First-principles data

* InSb (F-43m) with Ca on 3.12% of the In sites (4.5×10²⁰ cm⁻³), periodic array of neutral dopants, at the undoped r2SCAN+rVV10 lattice, no spin-orbit coupling: LAK on r²SCAN geometries (remark: not checked against measurements) Fermi level below the valence band edge (undoped host with as many holes in jellium) 0.198 eV
* near-interface oxygen vacancy in a-La2O3/a-HfO2, d = 5.4 Å from interface 1 into a-HfO2, local coordination 3 × Hf, EF = EV (a-La2O3), μ ref. O2 molecule: r2SCAN (remark: one site in one model; not converged with the cell's size; a lower structure may be missing; not checked against measurements) formation energy (charge +2) -0.13 eV
* AlN (space group P63mc), interstitial O at the perfect basal screw dislocation, Burgers vector 1/3⟨11-20⟩, line along ⟨11-20⟩, core structure: shuffle set, in the middle of a six-membered ring, one defect per 12.4 Å of line: r2SCAN (remark: this method missed its lab check in Si; the core shifts or is rebuilt, so it depends on the defects' spacing) binding energy to the dislocation (positive if they attract, charge 0) 4.03 eV, binding energy to the dislocation (positive if they attract, charge +1) 3.98 eV, binding energy to the dislocation (positive if they attract, charge -2) 1.50 eV
* α-cristobalite SiO2(101) with 4.9 single silanols per nm², band of the wag of CH2 bonded to C and N (mixed with the twist of CH2 bonded to C and N; 2 modes per cell) at the reacting site after the step O-SiMe3* + SiH2(NEt2)2 → O-SiH2(NEt2)* + SiMe3(NEt2) (earlier: SiMe3(NMe2) binds at O-H and loses NMe2 as HNMe2), 1.6 nm² cell: r²SCAN+rVV10 (remark: such values missed their lab check in r2SCAN+rVV10; the product may have lower forms) harmonic wavenumber (intensity-weighted mean) 1365 cm-1
* amorphous 10:1:1 indium-gallium-zinc oxide, O atom (bonded to 2 In, 1 Ga and 1 Zn; 3.55 Å from the defect) at interstitial H (charge -1; as a hydroxyl; nearest metals In at 2.5 Å, In at 2.6 Å, In at 2.7 Å, In at 2.7 Å and In at 3.0 Å): LAK on r²SCAN geometries (remark: such values missed their lab check; a learned potential made the glass; it may ionize in a larger cell; metals trap two of the electrons, and in HSE06 such forms are almost never as stable as charge +1; includes a lasting rearrangement of the glass) quadrupole coupling C_Q of ¹⁷O 2.05 MHz
* pristine C54 TiSi2(001), Sn atom (bonded to 2 N, and to 2 Si of the surface) of intact adsorbed Sn(NMe2)4, at a coverage of 0.64/nm²: RPBE ΔSCF on r²SCAN+rVV10 geometries (remark: not checked against measurements; the thin slab distorts; the surface is metastable, as it has a lower form; partly dissociated, with a bond stretched by over 18%; at best metastable, as a reacted form is lower) core-level Sn 3d5/2 binding-energy shift (relative to Sn bonded to 4 N in gaseous Sn(NMe2)4, after adding the adsorbate-free surface's work function) -1.97 eV
* aqueous Ti-O scission with HF as the etching species (Ti(OH)3-OTi(OH)3 cluster for TiO2), explicit solvation by 2 further H2O, 1 mol dm⁻³ etchant, mechanism in which the metal first coordinates the new ligand: ωB97M-V/SMD//B3LYP-D4 (remark: this method missed its lab check; the metal has fewer neighbors than in many solids, so may react far more easily than its film; the metal may hold too few waters; ωB97M-V's barriers on metals are below measured ones; forms with a further bridge, which can be much lower, were left out) Gibbs energy barrier at 25 °C (largest rise from the reactants or any minimum reached first) 52.9 kJ/mol, log10 of the Eyring rate per bond in s⁻¹ (25 °C, 1 mol/L of etchant) 3.5
* AlTi (space group #123), one He atom captured by the Al monovacancy, He coordination: 5 Ti + 7 Al, one Ti relocated (Ti site → Al site): PBEsol on rescaled r²SCAN geometries (remark: not checked against measurements; run without spin, though r2SCAN would give the crystal moments) binding energy of interstitial He to the vacancy (positive if they attract, without zero-point energy) 2.09 eV, binding energy of interstitial He to the vacancy (positive if they attract, with zero-point energy from r2SCAN) 2.14 eV
* metal-ferroelectric-metal stack of (001)-oriented P4mm PbTiO3 and Cu(001) electrodes at zero bias, 17-cation-plane film, TiO2-ended, fcc Cu epitaxially strained to the film, abrupt interfaces, one polar domain, plane numbering starting at the tail of the polarization: r²SCAN+rVV10 (remark: not checked against measurements; the electrode is strained by up to 8.7%) mean cation Bader charge in cation plane 7 2.31 e, mean cation Bader charge in cation plane 8 1.43 e, mean cation Bader charge in cation plane 9 2.31 e, mean cation Bader charge in cation plane 10 1.43 e, mean cation Bader charge in cation plane 11 2.31 e, mean cation Bader charge in cation plane 12 1.43 e
* amorphous Al2O3 with 7.2 OH per nm², Mo atom (in C12H31MoN4; bonded to 4 N, and to O of the surface) of reacted Mo(NtBu)2(NMe2)2 (turned into C12H31MoN4 (with H from the slab, on O)), coverage 0.45 per nm²: PBEsol ΔSCF on r²SCAN+rVV10 geometries (remark: its lab check passed, but had no case like this; one small patch, and a learned potential made the glass; the surface is metastable, as it has a lower form; its calibration, in a metal, may not carry over; other products may be lower; less sure for a transition metal in a compound) core-level Mo 3d5/2 binding energy (from the vacuum level of the adsorbate-free surface, calibrated to one measured line) 235.57 eV
* GaF3(01-12) at its fivefold site, ligand transfer F* + SiHCl(CH3)2 → H* + SiFCl(CH3)2, which hands H to a top Ga atom (originally bonded to 5 F), 2.01 nm² cell: RPBE//r²SCAN+rVV10 (remark: not checked against measurements) energy of the most strongly bound state found (relative to the separated reactants) -0.59 eV, reaction energy (from the most strongly bound state found to the separated products) 0.21 eV
* (CH3)3CNH2* → CH3C(CH2)(CH3)NH2* + H* on Ir(111) with 2.5 Me-amd per nm², 1.61 nm² cell, Me-amd: N,N'-dimethylacetamidinate: harmonic transition-state theory on r²SCAN+rVV10//rev-vdW-DF2 (remark: the same calculation in rev-vdW-DF2 missed its lab check on clean surfaces' barriers; any barrier to entering the layer is left out; may be too fast, as any rise to the separated fragments isn't counted) log10 of the reaction probability per collision from the gas (300 °C, if the layer doesn't block it) -0.9
* aqueous Sn-O scission with HF as the etching species (Sn(OH)3-OSn(OH)3 cluster for SnO2), explicit solvation by 4 further H2O, 1 mol dm⁻³ etchant, mechanism in which the metal first coordinates the new ligand: PBE0-D3(BJ)/SMD//B3LYP-D4 (remark: this method missed its lab check; includes the metal's uptake of water; the metal may hold too few waters; forms with a further bridge, which can be much lower, were left out) Gibbs energy of the product complex relative to the separated reactants (25 °C) -89.9 kJ/mol
* Si4O5N2 film on the Si(001) substrate, Si atom (bonded to 1 H at 1.47 Å, 2 O at 1.61 to 1.62 Å and 1 N at 1.72 Å; 1.9 Å from the defect's centre; 4.6 Å into the amorphous Si4O5N2 from the other interface) at an O vacancy (charge +1; spin moment 1 μB; 4.7 Å into the amorphous Si4O5N2 from the interface) in a stack: PBEsol ΔSCF on HSE06 geometries (remark: atoms' shifts narrowly missed their lab check; one small model of the interface; the mean of any spin-split line; atoms move off their sites; a bond of the stack has broken; the frozen core made Si's shifts 12% too large in test molecules) core-level Si 2p binding-energy shift (relative to the same atom without the defect) -0.68 eV
* beta-N4Si3, complex of Ge on the Si site and C on the Si site (GeSi–CSi), charge -1, spin 1/2, about C1 symmetry, nucleus: N with 1 C at 1.44 Å and 2 Si at 1.75 to 1.76 Å, 1.44 Å from the atom with the most spin: HSE06 principal ¹⁴N hyperfine value (smallest in size) 2.19 MHz, principal ¹⁴N hyperfine value (middle in size) -6.32 MHz, principal ¹⁴N hyperfine value (largest in size) -6.65 MHz, core-polarization part of the isotropic ¹⁴N hyperfine coupling -1.70 MHz
* bixbyite In2O3 (space group Ia-3), F on O's site next to a vacancy of In, on the In site with 6 O neighbours at a mean 2.19 Å, net spin 2 μB at charge +2 and 1 μB at charge +1: r2SCAN (remark: the same atoms are lower as another defect; one charge would lose its carrier to a band; this method missed its lab check) transition level above valence band (+2/+1) -0.02 eV, transition level below conduction band (+2/+1) 1.69 eV
* NbP (space group #109), suspended (100)-oriented film, 0.67 nm in thickness,, 4-atomic-layer slab, ordered O adsorption on the top side at a coverage of 2.6 × 10¹⁴ atoms/cm²: RPBE on rescaled r²SCAN geometries (remark: functionals differ widely on its moments) density of states at the Fermi level (per atom of the conductor) 0.510 states/(eV atom)
* BHOC(CF3)(CHC(CF3)(O))* on Rh(100): RPBE//rev-vdW-DF2 (remark: the same calculation in rev-vdW-DF2 missed its lab check; some starts fell apart, so it may be short-lived) formation energy (against BH3(g), H2O(g), CH4(g), HF(g) and H2(g)) 9.60 eV
* Si(100) 2×1 with both atoms of every dimer bearing one Cl, etch step (*Si)2SnCl2 + Cl(g) → (*Si)SnCl3 + *Si• (Cl• breaking the Sn-Si back bond, from the Sn side; once the site has reacted with 1 Cl2; Sn in place of the reacting Si atom), surface unit cell of 1.18 nm²: RPBE//r²SCAN+rVV10 (remark: r2SCAN+rVV10 missed its lab check on barriers; a structure isn't fully relaxed; includes the strain of a crowded layer; its electronic state is in doubt; semilocal DFT tends to lower or remove radicals' barriers; without the halogen atom's spin-orbit coupling) transition-state energy (relative to the separated reactants) -0.01 eV
* am-InGaZnO4, H atom (neighbours In at 1.80 Å (which has 4 O), In at 2.17 Å (5 O); nearest O at 2.48 and 2.69 Å) at interstitial H (charge -1; as H on metal; nearest metals In at 1.8 Å, In at 2.2 Å, Zn at 2.4 Å, Ga at 3.1 Å and Ga at 3.3 Å): r2SCAN (remark: such values missed their lab check, which had only other elements; a learned potential made the glass; usually not the lowest form at this charge; includes a lasting rearrangement of the glass) quadrupole coupling C_Q of ²H 0.056 MHz, field-gradient asymmetry η 0.09
* amorphous HfO2 between W(110) electrodes with 6.2 more O per nm², added O atom (bonded to 3 W at 2.03 to 2.08 Å; 1.3 Å outside the electrode's outer plane) at interstitial O (1.3 Å outside the electrode's outer plane) in a stack: r²SCAN ΔSCF (remark: atoms' shifts narrowly missed their lab check; one small model of the interface; the stack has a lower, rebuilt form; includes a wider rearrangement of the stack; the shift's zero is unsure by a few tenths of an eV) core-level O 1s binding-energy shift (relative to the mean line 3 to 5.5 Å from the metal in the amorphous HfO2 without the defect) -0.59 eV
* V_O carrying 2 extra H atoms near the Al2O3/GaN(0001) heterointerface, depth 1.1 Å in a-Al2O3 from interface 1 with the Ga face (0001) of GaN: HSE06 (remark: one site in one model) net spin moment (charge state +1) 1 μB, largest Hirshfeld spin of one atom, on Ga (charge state +1) 0.42 μB
* amorphous 4:1:1 indium-gallium-zinc oxide, O atom (neighbours Ga at 1.86 Å (which has 3 O), In at 2.01 Å (4 O), In at 2.15 Å (5 O); 2.48 Å from the defect) at an O vacancy holding one H (charge +1; as H on metal; the missing O was bonded to 2 In, 1 Ga and 1 Zn; nearest metals Ga at 1.9 Å, In at 2.3 Å, Zn at 2.5 Å, In at 2.7 Å and In at 3.9 Å): LAK on r²SCAN geometries (remark: such values missed their lab check; a learned potential made the glass) quadrupole coupling C_Q of ¹⁷O 5.23 MHz, field-gradient asymmetry η 0.46
* HfSiO4 (space group I41/amd), Al on Si's site next to B on Si's site, charge -1, spin 1/2, about Cs symmetry, nucleus: O with 1 Al at 1.73 Å and 2 Hf at 2.04 to 2.15 Å, 2.77 Å from the atom with the most spin, mean of 2 alike: HSE06 (remark: the sign means little, as η is near 1) quadrupole coupling eQVzz/h of ¹⁷O 1.16 MHz, field-gradient asymmetry η 0.90